DFT results

SiO2(101) surface (α-cristobalite) bearing 4.9 OH/nm² as single silanols, reaction O-SiMe3* + N2O → O-SiMe2(OMe)* + N2 (oxidant's insertion; following O-H* + SiMe3(NMe2) → O-SiMe3* + HNMe2; the grafted Si is bonded to one O of the surface), surface cell area 1.63 nm²; transition-state theory on ωB97M-V//r2SCAN+rVV10 with a CCSD(T) cluster correction (remark: not checked against measurements); log10 of the rate coefficient in s⁻¹ for crossing the barrier out of the adsorbed state at 300 °C -12.1; log10 of the rate coefficient in s⁻¹ for crossing the barrier out of the adsorbed state at 400 °C -8.5
otherwise Cl-terminated Si(001)-(2×1), reaction SiH3CH3(g) → SiH2CH3* + H* (dissociative adsorption) at the two atoms of one dimer (bare Si and bare Si), surface cell area 2.36 nm²; transition-state theory on HSE06-D3(BJ)//r2SCAN+rVV10 with a ωB97M-V cluster correction (remark: r2SCAN+rVV10 missed its lab check on barriers); log10 of the rate coefficient in s⁻¹ for crossing the barrier out of the adsorbed state at 800 °C 10.7; log10 of the rate coefficient in s⁻¹ for crossing the barrier out of the adsorbed state at 1000 °C 11.0